Calculated properties

| Crystal | Case | Theory | Remark | Result |
|---|---|---|---|---|
| P-doped ferromagnetic Co(0001) (one Co site substituted, 1.9 Å below the surface) | - | rev-vdW-DF2 | - | height of P above the clean surface's top atoms -1.99 Å; displacement of P from the lattice site 0.04 Å; distance from P to the nearest Co 2.43 Å; Bader charge of P -0.42 e; change in the slab's magnetic moment -2.9 μB; largest displacement of a host atom 0.02 Å |
| one P-for-Si substitution 0.4 Å deep in ZrSi₂(021) with Si termination | axes c < a < b | rev-vdW-DF2 | - | height of P above the clean surface's top atoms -0.49 Å; displacement of P from the lattice site 0.08 Å; distance from P to the nearest Si 2.44 Å; distance from P to the nearest Zr 2.72 Å; Bader charge of P -1.05 e; largest displacement of a host atom 0.07 Å |
| one P atom replacing one Si atom 3.1 Å under the Si-terminated (111) face of TiSi₂ in the C54 structure | shortest axis a, longest axis c | rev-vdW-DF2 | the clean surface is partly reconstructed | height of P above the clean surface's top atoms -3.15 Å; displacement of P from the lattice site 0.04 Å; distance from P to the nearest Ti 2.47 Å; distance from P to the nearest Si 2.51 Å; Bader charge of P -1.05 e; largest displacement of a host atom 0.11 Å |
| P in place of one Si atom 1.9 Å below the Si-terminated NbSi2(10-12) surface | - | rev-vdW-DF2 | - | height of P above the clean surface's top atoms -1.82 Å; displacement of P from the lattice site 0.09 Å; distance from P to the nearest Si 2.46 Å; distance from P to the nearest Nb 2.52 Å; Bader charge of P -1.03 e; largest displacement of a host atom 0.07 Å |